Calculated properties

Crystal & Symmetry & Theory & Remark & Result \\
\hline
Sr$_2$RhIrO$_6$ & C2/m & r²SCAN & - & average spin moment per Rh atom including induced moments 0.65 Bohr magnetons; average spin moment per Ir atom including induced moments 1.34 Bohr magnetons \\
RbFe(HPO$_3$)$_2$ & P6$_3$mc & r2SCAN+U & - & average spin moment per Fe atom including induced moments 5 Bohr magnetons \\
NiCoFeF6 & P42nm & r2SCAN+U & - & average spin moment per Ni atom including induced moments 2 Bohr magnetons; average spin moment per Co atom including induced moments 3 Bohr magnetons; average spin moment per Fe atom including induced moments 4 Bohr magnetons \\
FeB$_4$ & P6$_3$/mmc & r²SCAN & - & average spin moment per Fe atom including induced moments 1.1 Bohr magnetons \\
LaTi(PO$_4$)$_2$ & C2 & r2SCAN+U & - & average spin moment per Ti atom including induced moments 1 Bohr magnetons \\
FeCrO$_2$F$_2$ & Pmm2 & r²SCAN & - & average spin moment per Fe atom including induced moments 4.81 Bohr magnetons; average spin moment per Cr atom including induced moments 2.92 Bohr magnetons \\
CrPSe3S & C2/m & r2SCAN+rVV10 & - & average spin moment per Cr atom including induced moments 3 Bohr magnetons \\
Ca$_2$MnAs$_2$ & Ibam & r²SCAN & - & average spin moment per Mn atom including induced moments 4.67 Bohr magnetons \\
Mo$_2$FeCsO$_8$ & P-3 & r2SCAN+U & - & average spin moment per Fe atom including induced moments 5 Bohr magnetons \\
BaSrCoWO$_6$ & R3m & r2SCAN+U & - & average spin moment per Co atom including induced moments 3 Bohr magnetons \\
Ba$_4$ZnNb$_3$O$_{12}$ & Im$\bar{3}$m & r²SCAN & - & average spin moment per Nb atom including induced moments 0.31 Bohr magnetons \\
TiV$_3$N$_4$ & Pm$\bar{3}$m & r²SCAN & - & average spin moment per V atom including induced moments 1.63 Bohr magnetons \\
Ti$_3$Co & Cmcm & r²SCAN & - & average spin moment per Co atom including induced moments 0.55 Bohr magnetons \\
MgCoP & Pnma & r²SCAN & - & average spin moment per Co atom including induced moments 0.48 Bohr magnetons \\
BaLaCu$_2$O$_5$ & P4/mmm & r²SCAN & - & average spin moment per Cu atom including induced moments 1.06 Bohr magnetons \\
K$_3$FeS$_3$ & P2$_1$/c & r²SCAN & - & average spin moment per Fe atom including induced moments 4.69 Bohr magnetons \\
antiperovskite Ni$_3$CuN & - & r²SCAN & - & average spin moment per Ni atom including induced moments 0.34 Bohr magnetons \\
Cs$_2$SrEuBi$_2$ & P$\bar{4}$m2 & r2SCAN+U & - & average spin moment per Eu atom including induced moments 6.94 Bohr magnetons \\
RhPd5Pt4 & C2/m & r²SCAN & - & average spin moment per Rh atom including induced moments 1.2 Bohr magnetons \\
Sr$_2$MnNbO$_6$ & C2/m & r2SCAN+U & - & average spin moment per Mn atom including induced moments 4 Bohr magnetons \\
CoCrO$_3$ & R$\bar{3}$ & r²SCAN & - & average spin moment per Cr atom including induced moments 2.9 Bohr magnetons \\
Pt$_4$WV & P4/mmm & r²SCAN & With all its spins parallel, the crystal lies 68 meV per spin above this order in r2SCAN, which is far less than in the model. So its spins don't follow the model, and none of these values can be relied on & average spin moment per V atom including induced moments 1.41 Bohr magnetons \\
Zr$_2$TiGa$_2$ & Immm & r²SCAN & - & average spin moment per Zr atom including induced moments 0.50 Bohr magnetons; average spin moment per Ti atom including induced moments 0.98 Bohr magnetons \\
SrCuZrS$_3$ & Cmcm & r²SCAN & - & average spin moment per Zr atom including induced moments 0.46 Bohr magnetons \\
CsTcH2F8 & P-1 & r²SCAN & - & average spin moment per Tc atom including induced moments 2 Bohr magnetons \\
NiCo$_2$AsO$_6$ & R3 & r2SCAN+U & - & average spin moment per Ni atom including induced moments 2 Bohr magnetons \\
ZrV$_6$Sn$_4$ & R$\bar{3}$m & r²SCAN & - & average spin moment per V atom including induced moments 0.78 Bohr magnetons \\
La$_3$IrO$_7$ & Cmcm & r²SCAN & - & average spin moment per Ir atom including induced moments 2 Bohr magnetons \\
SrAgF6 & P-1 & r²SCAN & - & average spin moment per Ag atom including induced moments 1 Bohr magnetons \\
VCrAl & I4mm & r²SCAN & - & average spin moment per V atom including induced moments 1.96 Bohr magnetons; average spin moment per Cr atom including induced moments 1.96 Bohr magnetons \\
trigonal RbAgRuF₆ & No. 149 & r²SCAN & - & average spin moment per Ru atom including induced moments 2 Bohr magnetons \\
K$_2$NiCr$_2$Se$_6$ & C2/m & r²SCAN & - & average spin moment per Cr atom including induced moments 3 Bohr magnetons \\